DFT results

compound, system, functional, remark, P 2p3/2 core-electron binding energy (CEBE) from E_F on a scale anchored to one measured line [eV]
"Ir(111), with a quarter layer of O in fcc hollows (2×2)", "P atom (in Cl2P; bonded to 2 Cl, and to O and Ir of the surface) of reacted PCl3 (split into Cl2P (on Ir and O) and Cl (on Ir)), coverage 0.98 per nm²", RPBE ΔSCF on r²SCAN+rVV10 geometries, "its lab check passed, but had no case like this; other products may be lower", 131.80